Simulation summary

With QSGW, we obtain for zinc silicon nitride (ZnSiN$_2$) (R3m, no. 160) a calculated band gap of 2.98 eV.
With HSE06, we obtain for ScAlN$_2$ (R-3m, no. 166) (pressure: 4 GPa) a calculated band gap of 1.83 eV.
With HSE03, we obtain for Pd$_5$Al$_7$ (I4mm, no. 107) a calculated band gap of 0.00 eV.
Calculations on Co$_3$Ga$_2$Al (P4/mmm, no. 123) with optB88-vdW yield a calculated band gap of 0.00 eV.
Calculations on Zn2SiO4 (I-42d) with HSE06 yield a calculated band gap of 4.69 eV. Measurements on Zn2SiO4 (willemite, R-3) find a band gap of 5.4 eV.
Calculations on MgIr$_3$ (Imm2, no. 44) with PBEsol+SOC yield a calculated band gap of 0.00 eV.
Calculations on tungsten telluride (WTe$_2$) (R3m, no. 160) (+3% biaxial strain parallel to (0001)) with HSE06 yield a calculated band gap of 0.80 eV. Experiment gives WTe2 (1T', 6-layer polytype) a band gap of 0.06 eV (quantum spin Hall monolayer on bilayer graphene/6H-SiC, ARPES).
With HSE06+D3(BJ), we obtain for GeSnS$_2$Se$_2$ (Cm, no. 8) (same cell size and shape as ZrSnS$_2$Se$_2$) a calculated band gap of 1.13 eV.